Calculated properties

Task: estimate the r2SCAN result for Hf2 N3 V1 (P3̄m1) (+1.2% biaxial strain parallel to (112̄0)).
Answer: lattice constant a 3.165 Å, lattice constant c 15.09 Å, density 11.56 g/cm³, mean distance to the nearest neighbour 2.171 Å, shortest distance from V to its first shell of neighbours 2.028 Å and longest distance from V to its first shell of neighbours 2.343 Å

Task: estimate the PBEsol result for Ga2 N1 P1 (P3m1) (-1% biaxial strain parallel to (0001)).
Answer: lattice constant a 3.468 Å, lattice constant c 5.868 Å, density 5.012 g/cm³, mean distance to the nearest neighbour 2.056 Å, shortest distance from N to its first shell of neighbours 1.953 Å and longest distance from N to its first shell of neighbours 2.076 Å

Task: estimate the LDA result for Cd2 F6 Hg1 (Immm).
Answer: lattice constant a 3.789 Å, lattice constant b 5.368 Å, lattice constant c 11.36 Å, density 7.752 g/cm³, mean distance to the nearest neighbour 2.304 Å and shortest distance from Cd to its first shell of neighbours 2.297 Å

Task: estimate the PBE result for NaNbOH3 (P-1).
Answer: lattice constant a 4.869 Å, lattice constant b 5.147 Å, lattice constant c 5.886 Å, density 3.129 g/cm³ and mean distance to the nearest neighbour 1.962 Å

Task: estimate the PBE+U result for Eu2 In16 Ni1 Pt6 (Cmmm).
Answer: lattice constant a 12.26 Å, lattice constant b 20.49 Å and lattice constant c 4.519 Å

Q: What does PBE give for Al1 B1 N2 (Cm) (+0.5% biaxial strain parallel to (001))?
A: The lattice constant a is 11.46 Å, the lattice constant b is 2.689 Å, the lattice constant c is 4.898 Å, the density is 3.063 g/cm³, the mean distance to the nearest neighbour is 1.594 Å and the shortest distance from Al to its first shell of neighbours is 1.869 Å.

Task: estimate the r2SCAN result for N2 Ti1 V1 W2 (C222₁) (-1% biaxial strain parallel to (001)).
Answer: lattice constant a 5.905 Å, lattice constant b 7.695 Å, lattice constant c 6.006 Å, density 12.04 g/cm³, mean distance to the nearest neighbour 2.063 Å and shortest distance from W to its first shell of neighbours 2.077 Å

Task: estimate the PBEsol result for TiMoSi4 (Amm2) (-0.8% uniaxial strain along [100]).
Answer: lattice constant a 3.545 Å, lattice constant b 3.465 Å, lattice constant c 13.52 Å, density 5.120 g/cm³, mean distance to the nearest neighbour 2.483 Å and shortest distance from Si to its first shell of neighbours 2.409 Å

Task: estimate the rev-vdW-DF2 result for O5 Se4 W3 (Amm2) (at a pressure of 0.5 GPa).
Answer: lattice constant a 3.747 Å, lattice constant b 7.567 Å, lattice constant c 18.64 Å, density 5.955 g/cm³, mean distance to the nearest neighbour 2.029 Å and shortest distance from W to its first shell of neighbours 1.742 Å

Task: estimate the PBE+U result for BaFe2V2O9 (Cmc21).
Answer: lattice constant a 24.33 Å, lattice constant b 5.970 Å and lattice constant c 5.832 Å

Q: What does PBE give for Ni3Pd (Fm-3m)?
A: The lattice constant a is 5.806 Å, the density is 9.589 g/cm³, the mean distance to the nearest neighbour is 2.514 Å and the shortest distance from Pd to another atom is 2.514 Å.

Q: What does PBEsol give for Au2 Ba1 Mn1 (P4/mmm) (-0.5% biaxial strain parallel to (110))?
A: The lattice constant a is 3.429 Å, the lattice constant c is 7.449 Å, the density is 11.11 g/cm³, the mean distance to the nearest neighbour is 2.929 Å, the shortest distance from Au to its first shell of neighbours is 2.787 Å and the longest distance from Au to its first shell of neighbours is 2.807 Å.

Q: What does PBE+D3(BJ) give for Al1 Ga1 In2 S1 Se3 (P3m1)?
A: The lattice constant a is 3.834 Å, the lattice constant c is 16.36 Å, the density is 4.748 g/cm³, the mean distance to the nearest neighbour is 2.535 Å, the shortest distance from Se to its first shell of neighbours is 2.479 Å and the longest distance from Se to its first shell of neighbours is 2.622 Å.

In the lab, YNbO4 (C2/c) shows a density of 5.52 g/cm³.
Task: estimate the r2SCAN result for YNbO₄ (yttrium niobate) (P2₁/c).
Answer: lattice constant a 5.835 Å, lattice constant b 4.970 Å, lattice constant c 5.786 Å, density 5.187 g/cm³, mean distance to the nearest neighbour 2.010 Å and β of the conventional cell 110.3 °

Q: What does r2SCAN give for Al1 C3 Ti2 W2 (P3m1)?
A: The lattice constant a is 3.048 Å, the lattice constant c is 23.72 Å, the density is 9.165 g/cm³, the mean distance to the nearest neighbour is 2.211 Å, the shortest distance from C to its first shell of neighbours is 2.072 Å and the longest distance from C to its first shell of neighbours is 2.221 Å.

Task: estimate the PBE+D3(BJ) result for Mo2 Re1 S8 Ti1 (Pmm2) (+0.5% biaxial strain parallel to (010)).
Answer: lattice constant a 3.202 Å, lattice constant b 11.66 Å, lattice constant c 5.551 Å, density 5.468 g/cm³, mean distance to the nearest neighbour 2.393 Å and shortest distance from Re to its first shell of neighbours 2.387 Å

Q: What does PBEsol give for Co3 Fe1 Ni3 Pt1 (Pmm2) (uniaxially strained by +2.4% along [010])?
A: The lattice constant a is 2.526 Å, the lattice constant b is 8.281 Å, the lattice constant c is 4.345 Å, the density is 11.03 g/cm³, the mean distance to the nearest neighbour is 2.471 Å and the shortest distance from Co to its first shell of neighbours is 2.450 Å.

Measurements on unstrained Cu3 Sc1 Se3 (trigonal, Cu2Gd2/3Se2 type) find a density of 6.34 g/cm³ (X-ray).
Task: estimate the r2SCAN result for Cu3 Sc1 Se3 (R3̄) (-1.5% biaxial strain parallel to (0001)).
Answer: lattice constant a 6.716 Å, lattice constant c 19.51 Å, density 6.178 g/cm³, mean distance to the nearest neighbour 2.443 Å, shortest distance from Sc to its first shell of neighbours 2.717 Å and longest distance from Sc to its first shell of neighbours 2.731 Å

Q: What does PBE give for Ag2 Al1 Co2 Ga1 O6 (Pmm2) (+2.4% biaxial strain parallel to (001)) (remark: not the ground state)?
A: The lattice constant a is 3.434 Å, the lattice constant b is 3.938 Å, the lattice constant c is 10.64 Å, the density is 6.076 g/cm³, the mean distance to the nearest neighbour is 2.017 Å and the shortest distance from Ga to its first shell of neighbours is 1.886 Å.

Task: estimate the rev-vdW-DF2 result for Mo1 S2 Se2 Sn1 (P3m1).
Answer: lattice constant a 3.551 Å, lattice constant c 12.07 Å, density 5.501 g/cm³ and mean distance to the nearest neighbour 2.552 Å

Task: estimate the PBEsol result for HfTiV2O8 (Pm) (+0.8% biaxial strain in the (010) plane).
Answer: lattice constant a 6.068 Å, lattice constant b 3.762 Å, lattice constant c 8.992 Å, density 3.691 g/cm³, mean distance to the nearest neighbour 1.827 Å and shortest distance from O to its first shell of neighbours 1.713 Å

Task: estimate the LDA result for a sheet of HfSnS2Se2.
Answer: lattice constant a 3.618 Å, lattice constant b 6.420 Å, mean distance to the nearest neighbour 2.573 Å and height between the outermost atoms 3.248 Å

Q: What does PBEsol give for Ba1 Hf1 O6 Sr1 Ti1 (P4/nmm) (-0.75% biaxial strain parallel to (001))?
A: The lattice constant a is 5.687 Å, the lattice constant c is 8.069 Å, the density is 6.964 g/cm³, the mean distance to the nearest neighbour is 2.145 Å, the shortest distance from Ba to its first shell of neighbours is 2.810 Å and the longest distance from Ba to its first shell of neighbours is 2.887 Å.

Task: estimate the PBEsol result for Cu2 Ga1 O4 Sc1 (P3̄m1) (uniaxially strained by +1.6% along [0001]).
Answer: lattice constant a 3.075 Å, lattice constant c 11.57 Å, density 5.357 g/cm³, mean distance to the nearest neighbour 1.900 Å, shortest distance from Ga to its first shell of neighbours 2.035 Å and longest distance from Ga to its first shell of neighbours 2.035 Å